First-principles data

[r2SCAN] orthorhombic Mo2Sc3LuN6 in No. 21: calculated density = 7.28 g/cm³, decomposition energy (negative if stable) = 47 meV per atom, cohesive energy (E_coh) = 6.29 eV atom⁻¹
[r2SCAN] orthorhombic Hf2Si in No. 62, (101) slab: surface energy γ = 1.95 J m⁻²
[r²SCAN+rVV10] triclinic Bi2SiS5 in No. 2: total magnetic moment per atom = 0.00 μB per atom
[r²SCAN+U] CaFeSn(PO4)3 in R3c, (01-12) surface (remark: may be polar): surface energy γ = 0.96 J m⁻²
[r²SCAN+U] orthorhombic Co2Cu2O3 in No. 38: shear modulus = 26 GPa, Young's modulus E = 74 GPa
[r2SCAN] orthorhombic Nb2TaLiN4 in No. 58, (101) slab: work function φ = 3.47 eV
[r2SCAN] triclinic AlCu5O4 in No. 2: cell volume per atom = 10.5 Å^3/atom
[r²SCAN+rVV10] hexagonal Mo13P3N12 in No. 189: calculated density = 7.91 g/cm³, cohesive energy (E_coh) = 5.66 eV atom⁻¹, density of states at the Fermi energy = 0.284 per eV per atom